Calculated properties

compound & symmetry & theory & result \\
\hline
Ca2InSn & P21/m & DFT-r2SCAN & electrons per atom (filled shells, Sn 5p) 3.7; band centre from the Fermi level (filled shells, Sn 5p) -1.81 eV \\
C10H14 & P2_1/c & r²SCAN+rVV10 & electrons per atom (filled shells, C 2p) 3.2; band centre from the valence band top (filled shells, C 2p) -4.97 eV; electrons per atom (filled shells, H 1s) 0.7; band centre from the valence band top (filled shells, H 1s) -4.98 eV \\
Y6ZnIn2 & P-62m & DFT-r2SCAN & electrons per atom (filled shells, Y 4d) 2.0; band centre from the Fermi level (filled shells, Y 4d) -1.24 eV; electrons per atom (filled shells, Zn 3d) 9.9; band centre from the Fermi level (filled shells, Zn 3d) -7.14 eV; electrons per atom (filled shells, In 5s) 1.2; band centre from the Fermi level (filled shells, In 5s) -5.52 eV \\
SrMgAl & Imm2 & DFT-r2SCAN & electrons per atom (filled shells, Al 3p) 3.3; band centre from the Fermi level (filled shells, Al 3p) -1.59 eV \\
CaEu2ReO6 & P21/c & DFT-r2SCAN & electrons per atom (filled shells, O 2p) 4.9; band centre from the Fermi level (filled shells, O 2p) -4.55 eV \\
Sc3Pt2Zn & P-3m1 & DFT-r2SCAN & electrons per atom (filled shells, Sc 3d) 1.9; band centre from the Fermi level (filled shells, Sc 3d) -2.59 eV; electrons per atom (filled shells, Pt 5d) 9.0; band centre from the Fermi level (filled shells, Pt 5d) -3.86 eV; electrons per atom (filled shells, Zn 3d) 9.9; band centre from the Fermi level (filled shells, Zn 3d) -7.56 eV \\
Ga2SbOCl7 & P2_1/m & r²SCAN+rVV10 & electrons per atom (filled shells, Sb 5p) 1.6; band centre from the valence band top (filled shells, Sb 5p) -2.89 eV; electrons per atom (filled shells, O 2p) 4.9; band centre from the valence band top (filled shells, O 2p) -3.13 eV; electrons per atom (filled shells, Cl 3p) 5.3; band centre from the valence band top (filled shells, Cl 3p) -1.46 eV \\
C12H14N4NiO6 & P-1 & r²SCAN+rVV10 & electrons per atom (filled shells, N 2p) 3.4; band centre from the valence band top (filled shells, N 2p) -4.80 eV; electrons per atom (filled shells, H 1s) 0.6; band centre from the valence band top (filled shells, H 1s) -6.33 eV \\
V4AuGeC2 & P-6m2 & DFT-r2SCAN & electrons per atom (filled shells, V 3d) 3.9; band centre from the Fermi level (filled shells, V 3d) -2.76 eV; electrons per atom (filled shells, Au 5d) 9.6; band centre from the Fermi level (filled shells, Au 5d) -4.99 eV; electrons per atom (filled shells, Ge 4s) 1.4; band centre from the Fermi level (filled shells, Ge 4s) -9.28 eV \\
Sr3ScSb3 & P2_1/c & r²SCAN+rVV10 & electrons per atom (filled shells, Sc 3d) 1.8; band centre from the valence band top (filled shells, Sc 3d) -1.12 eV; electrons per atom (filled shells, Sb 5s) 1.7; band centre from the valence band top (filled shells, Sb 5s) -7.99 eV; electrons per atom (filled shells, Sb 5p) 4.7; band centre from the valence band top (filled shells, Sb 5p) -1.08 eV \\
Na2CoTe2F & P-3m1 & DFT-r2SCAN & electrons per atom (filled shells, F 2p) 5.8; band centre from the Fermi level (filled shells, F 2p) -6.35 eV \\
YCo2CP & Cmcm & DFT-r2SCAN & electrons per atom (filled shells, Y 4d) 2.2; electrons per atom (filled shells, Co 3d) 7.8; band centre from the Fermi level (filled shells, Co 3d) -2.68 eV; electrons per atom (filled shells, C 2p) 3.2; band centre from the Fermi level (filled shells, C 2p) -4.37 eV; electrons per atom (filled shells, P 3p) 3.7 \\
La6Ni3Cu & P2_1/m & DFT-r2SCAN & electrons per atom (filled shells, La 5d) 2.3; band centre from the Fermi level (filled shells, La 5d) -1.56 eV; electrons per atom (filled shells, La 4f) 0.2; band centre from the Fermi level (filled shells, La 4f) -1.49 eV; electrons per atom (filled shells, Ni 3d) 8.8; band centre from the Fermi level (filled shells, Ni 3d) -2.12 eV \\
LiYbSb & Pnma & DFT-r2SCAN & electrons per atom (filled shells, Yb 5d) 1.7; electrons per atom (filled shells, Yb 4f) 13.9; band centre from the Fermi level (filled shells, Yb 4f) -0.24 eV; electrons per atom (filled shells, Sb 5s) 1.4; band centre from the Fermi level (filled shells, Sb 5s) -9.87 eV; electrons per atom (filled shells, Sb 5p) 4.1 \\
Ba2Pd4Si3 & Cmce & DFT-r2SCAN & electrons per atom (filled shells, Ba 5p) 5.9; band centre from the Fermi level (filled shells, Ba 5p) -13.54 eV; electrons per atom (filled shells, Pd 4d) 9.4; band centre from the Fermi level (filled shells, Pd 4d) -3.47 eV; electrons per atom (filled shells, Si 3p) 3.1; band centre from the Fermi level (filled shells, Si 3p) -3.10 eV \\
Y2ZnGa8 & P4/mmm & DFT-r2SCAN & electrons per atom (filled shells, Ga 4p) 2.0; band centre from the Fermi level (filled shells, Ga 4p) -3.52 eV \\